DFT results

NaCrPu2N4 [Cmcm]; r2SCAN; electron occupation of the 2p subshell per nitrogen atom 3.9; occupied N 2p band center relative to the Fermi level -3.68 eV